crystal  symmetry  case  method  remark  result  experiment
C1 Zn1 Zr2  Cmcm  (001) surface plane, t_film = 6.8 Å  PBEsol  -  E_vac − E_F 3.87 eV  -
Pd1 Ru1 Ti4  P4/mmm  (110) surface plane, t_film = 6.5 Å  PBEsol  -  γ_surf 2.33 J m⁻²  -
Au3 Nb1 Te4  P-43m  As_Te, 1/16 substitution  LDA  doubtful: it includes the strain energy of another functional's geometry  substitutional energy 0.58 eV  -
Ni3AuBi8  R-3  -  MACE-MPA-0 (machine-learned potential)  -  c44 21.48 GPa; Poisson's ratio ν_H in the Hill approximation 0.353; v_L (polycrystal) 2.805 km/s; isotropic aggregate V_S 1.339 km/s; Debye temperature Θ_D from the average sound velocity 152.8 K  -
La1 Ni1 Rh1 Sb1 Sn1  P4/nmm  (100) surface plane, t_film = 4.4 Å  PBEsol+DMFT  -  largest screened d-shell local moment in the paramagnetic phase 0.083 Bohr magnetons; instantaneous d-shell moment (maximum over sites) 1.169 Bohr magnetons; quasiparticle mass renormalization 1.162  -
La1 O4 V1  I41/a  (001) surface plane, t_film = 14.8 Å  WC  doubtful: it includes the strain energy of another functional's geometry  γ_surf 0.73 J m⁻²  -
C1 Cr2 Ga1  R-3m  (11-20) surface plane, t_film = 4.3 Å  PBEsol  -  calculated band gap 0.00 eV  bulk C1 Cr2 Ga1 (Cr2AlC type, P63/mmc): band gap = 0 eV (a metal, no gap)
C2 Nb4 Si1  Cmcm  -  PBEsol  -  D(E) averaged from about 0.4 eV below to about 0.4 eV above E_F 0.407 states/eV per atom  -